Computed values

When an O vacancy (V_O) in rutile (titanium(IV) oxide) (charge 0, spin 1, about C1 symmetry, nucleus: Ti with 6 O at 2.00 to 2.03 Å, with the most spin) is calculated with PBEsol on HSE06 geometries (remark: not checked against measurements), the quadrupole coupling constant eQV_zz/h for titanium-47 is 10.8 MHz.
We ran r²SCAN on HSE06 geometries on Mg substituting for Ti (Mg_Ti) in tetragonal strontium titanium trioxide (charge -1, spin 1/2, about C1 symmetry, nucleus: Ti with 6 O at 1.87 to 2.08 Å, 1.95 Å from the atom with the most spin) (remark: this charge is never the stable one; some of the distortion may be the host's own) and found that its quadrupole coupling constant eQV_zz/h for titanium-47 is 23.1 MHz and its spin-up minus spin-down electron count in the atom's Voronoi cell is -0.033 electrons.
When a defect pair of a C vacancy and Ti substituting for Si (V_C–Ti_Si) in 4H-carborundum (4H polytype, charge +1, spin 1/2, on the hexagonal site of C and the quasi-cubic site of Si, about Cs symmetry, nucleus: Ti with 3 C at 2.00 to 2.13 Å, part of the defect and with the most spin) is calculated with r²SCAN on HSE06 geometries (remark: not checked against measurements), the quadrupole coupling constant eQV_zz/h for titanium-47 is 12.1 MHz.
We ran DD-PBE0 on HSE06 geometries on Ti substituting for Si (Ti_Si) in β-trisilicon tetranitride (charge -2, spin 1, about Cs symmetry, nucleus: Ti with 5 N at 1.96 to 2.67 Å, part of the defect and with the most spin) (remark: not checked against measurements; the sign means little, as η is near 1) and found that its quadrupole coupling constant eQV_zz/h for titanium-47 is -28.8 MHz.